[HSE06 with spin–orbit coupling] Hg2CdO6S (P-1), holes: Seebeck coefficient α for a doping density of 1e+18/cm³ at 900 K = 718 uV/K, Seebeck coefficient α for a doping density of 1e+19/cm³ at 900 K = 520 uV/K, Seebeck coefficient α for a doping density of 1e+20/cm³ at 900 K = 322 uV/K, Seebeck coefficient α for a doping density of 1e+21/cm³ at 900 K = 131 uV/K